Computed values

Calculations on SrCa₂Rh₆P₆ (#71) with r2SCAN yield a real permittivity ε′ at 633 nm of 0.05 and an imaginary dielectric function ε2(633 nm) of 13.
With r²SCAN+rVV10, we obtain for Y₄AuAsTe₂ (#10) a real permittivity ε′ at 633 nm of 4.4 and an imaginary dielectric function ε2(633 nm) of 4.9.
Calculations on Sc₆Si₂Se₃S (#12) with r2SCAN yield a real permittivity ε′ at 633 nm of 3.7 and an imaginary dielectric function ε2(633 nm) of 13.
Calculations on Ba2Pd2Au15 (R-3m) with r2SCAN yield a real permittivity ε′ at 633 nm of -6.5 and an imaginary dielectric function ε2(633 nm) of 16.